{"formula": "Nb₂RuAl₃", "sg": "P6₃/mmc", "xc": "MACE-MPA-0 (machine-learned potential)", "formation enthalpy [eV/atom]": -0.5}
{"formula": "RuPdSi₂", "sg": "Fm3̄m", "xc": "MACE-MPA-0 (machine-learned potential)", "formation enthalpy [eV/atom]": -0.3}
{"formula": "Be4TeSe3", "sg": "Amm2", "xc": "r2SCAN+D3(BJ)", "formation enthalpy [eV/atom]": -0.7}
{"formula": "Y₂RuAl", "sg": "P4/mmm", "xc": "revTPSS", "formation enthalpy [eV/atom]": -0.4}
{"formula": "Ag3Cu2", "sg": "C2/m", "xc": "optB88-vdW", "remark": "doubtful: it includes the strain energy of another functional's geometry", "formation enthalpy [eV/atom]": 0.1}
{"formula": "WNi₆Sn", "sg": "P4/mmm", "xc": "rVV10", "formation enthalpy [eV/atom]": -0.1}
{"formula": "Y₃Zn₂", "sg": "Cmmm", "xc": "hybrid DFT (HSE06)", "formation enthalpy [eV/atom]": -0.2}
{"formula": "Nb₆C₂N", "sg": "P312", "xc": "DFT (r2SCAN)", "formation enthalpy [eV/atom]": -0.8}
{"formula": "CaCr2As2", "sg": "P-3m1", "xc": "hybrid DFT (HSE06)", "remark": "not the ground state", "formation enthalpy [eV/atom]": -0.7}
{"formula": "Sc₂VC₂", "sg": "C2/c", "xc": "hybrid DFT (HSE06)", "formation enthalpy [eV/atom]": -0.7}
{"formula": "Ni3Sn-type La3Al", "sg": "P63/mmc", "xc": "SCAN", "remark": "doubtful: it includes the strain energy of another functional's geometry", "formation enthalpy [eV/atom]": -0.3}
{"formula": "L12 TiIr3", "sg": "Pm-3m", "xc": "DFT-PBEsol", "formation enthalpy [eV/atom]": -0.7}
{"formula": "Sr₃Zn₂P₄", "sg": "C2/m", "xc": "GAM", "formation enthalpy [eV/atom]": -0.5}
{"formula": "BaPdZnAl", "sg": "R3m", "xc": "DFT (LDA)", "formation enthalpy [eV/atom]": -0.5}
{"formula": "RbBrCl₂", "sg": "P6₃/mmc", "xc": "PBEsol+D4", "formation enthalpy [eV/atom]": -1.2, "experiment": "RbBrCl2 (phase not stated): formation enthalpy -116.2 kcal/mol (298 K)"}
{"formula": "CuGaSn", "sg": "F4̄3m", "xc": "N12", "formation enthalpy [eV/atom]": -0.1}
{"formula": "MgScPt", "sg": "Cmcm", "xc": "BEEF-vdW", "formation enthalpy [eV/atom]": -0.9}
{"formula": "V4WC4", "sg": "I4/m", "xc": "RPA@r2SCAN", "formation enthalpy [eV/atom]": -0.4}
{"formula": "Eu₂Pd₃", "sg": "Immm", "xc": "BEEF-vdW", "formation enthalpy [eV/atom]": -0.7}
{"formula": "BaCuGe", "sg": "P-6m2", "xc": "PET-OMat-S (machine-learned potential)", "formation enthalpy [eV/atom]": -0.4}
{"formula": "Ca2MnN2", "sg": "C2/m", "xc": "MACE-MPA-0 (machine-learned potential)", "remark": "not the ground state", "formation enthalpy [eV/atom]": -0.8}
{"formula": "AuGa5Te8", "sg": "P-42m", "xc": "DFT-PBEsol", "formation enthalpy [eV/atom]": -0.2}
{"formula": "Au₂GeS₃", "sg": "Cc", "xc": "optB88-vdW", "formation enthalpy [eV/atom]": -0.2}
{"formula": "CaPdZnGa₂", "sg": "I4̄m2", "xc": "DFT (LDA)", "formation enthalpy [eV/atom]": -0.6}
{"formula": "MgCd₅S₄Se₂", "sg": "Cm", "xc": "WC", "formation enthalpy [eV/atom]": -0.8}
{"formula": "TiTe2", "sg": "P63mc", "xc": "DFT (LDA)", "formation enthalpy [eV/atom]": -0.7, "experiment": "TiTe2 (P-3m1): formation enthalpy -50.9 kcal/mol"}
{"formula": "Na₂LiBrI₂", "sg": "Cmcm", "xc": "DFT (r2SCAN)", "formation enthalpy [eV/atom]": -1.6}
{"formula": "Sc₂MnRu₂Sn", "sg": "P3̄m1", "xc": "hybrid DFT (HSE06)", "formation enthalpy [eV/atom]": -0.6}
{"formula": "SiZr₂TiO₈", "sg": "Cmm2", "xc": "SCAN", "remark": "doubtful: it includes the strain energy of another functional's geometry", "formation enthalpy [eV/atom]": -3.4}
{"formula": "NbMoPd", "sg": "P4/nmm", "xc": "DFT-PBEsol", "formation enthalpy [eV/atom]": -0.2}
{"formula": "MgCd₂ZnS₄", "sg": "P4̄2m", "xc": "DFT (LDA)", "remark": "doubtful: it includes the strain energy of another functional's geometry", "formation enthalpy [eV/atom]": -0.9}
{"formula": "W₂MoNi", "sg": "P4/mmm", "xc": "hybrid DFT (HSE06)", "formation enthalpy [eV/atom]": 0.3}